Task: estimate the BEEF-vdW on rescaled rev-vdW-DF2 geometries result for N migration toward the interior of TiSi at its Si/Ti-terminated (210) facet (axes b < c < a, the most weakly bound atom of an adsorbed layer of 10.3 N atoms/nm² (10 per cell), with the others left on the surface, from its most stable site on the surface to that up to 2.15 Å deep) (remark: not checked against measurements; the layer reconstructs the surface, and other reconstructions may be lower; metastable, as a structure with one of the layer's atoms under the surface lies lower; not the effective barrier, as the route passes a lower minimum that would trap the atom).
Answer: saddle-point energy relative to the initial site, ZPE not included 1.80 eV

Task: estimate the BEEF-vdW on rescaled rev-vdW-DF2 geometries result for outward P diffusion at CoSi2(110) (Co/Si termination) (1.2 × 10¹⁴ P atoms/cm², migration from the most favorable site 2.15–4.3 Å deep to the most favorable one no deeper than 2.15 Å) (remark: not checked against measurements; the saddle leads to a state with a displaced host atom; not the effective barrier, as the route passes a lower minimum that would trap the atom).
Answer: saddle-point energy relative to the initial site, ZPE not included 0.18 eV

Task: estimate the RPBE on rescaled rev-vdW-DF2 geometries result for inward diffusion of B at the Si-terminated hexagonal MoSi2(10-11) surface (1.4 B atoms/nm², from its most stable site up to 2.15 Å deep to that 2.15 to 4.3 Å deep) (remark: not checked against measurements; the saddle leads to a state with a displaced host atom; not the effective barrier, as the route passes a lower minimum that would trap the atom).
Answer: saddle-point energy relative to the initial site, ZPE not included 1.26 eV

Q: What does r2SCAN+rVV10 on rescaled rev-vdW-DF2 geometries give for inward diffusion of H at the TiN(100) surface (the most weakly bound atom of an adsorbed layer of 9.8 H atoms/nm² (7 per cell), with the others left on the surface, from its most stable site on the surface to that up to 2.15 Å deep) (remark: not checked against measurements; metastable, as a structure with two adatoms bonded lies lower; the saddle leads to a state with another adatom moved; not the effective barrier, as the route passes a lower minimum that would trap the atom)?
A: The saddle-point energy relative to the initial site, ZPE not included is 1.83 eV.

Task: estimate the rev-vdW-DF2 result for outward nitrogen transport at the (100)-oriented molybdenum surface (N coverage 10.1 nm⁻² (8 per cell), least strongly bound atom, lowest-energy site at depth 2.15–4.3 Å → lowest-energy subsurface site at depth ≤ 2.15 Å, others stay on the surface) (remark: not checked against measurements; not the effective barrier, as the route passes a lower minimum that would trap the atom).
Answer: saddle-point energy relative to the initial site, ZPE not included 1.11 eV

Task: estimate the RPBE on rescaled rev-vdW-DF2 geometries result for outward diffusion of Cl at the Sc-terminated ScSi(010) surface (axes c < a < b, 1.7 Cl atoms/nm², from its most stable site 2.15 to 4.3 Å deep to that on the surface) (remark: not checked against measurements; metastable, as a structure with a displaced host atom lies over 1 eV lower; the saddle leads to a state with a displaced host atom; not the effective barrier, as the route passes a lower minimum that would trap the atom).
Answer: saddle-point energy relative to the initial site, ZPE not included 1.32 eV

Task: estimate the BEEF-vdW on rescaled rev-vdW-DF2 geometries result for inward nitrogen diffusion at ZrSi2(021) (Si-terminated) (axes c < a < b, 1.6 N atoms/nm², from its most stable site up to 2.58 Å deep to that 2.58 to 5.16 Å deep) (remark: not checked against measurements; a host atom moved far off its site; not the effective barrier, as the route passes a lower minimum that would trap the atom).
Answer: saddle-point energy relative to the initial site, ZPE not included 1.64 eV

Task: estimate the RPBE on rescaled rev-vdW-DF2 geometries result for inward diffusion of N on Si/Ti-terminated TiSi2 (C54) (131) (axes a < b < c, 1.4 N atoms/nm², from its most stable site up to 2.15 Å deep to that 2.15 to 4.3 Å deep) (remark: not checked against measurements; not the effective barrier, as the route passes a lower minimum that would trap the atom).
Answer: saddle-point energy relative to the initial site, ZPE not included 1.27 eV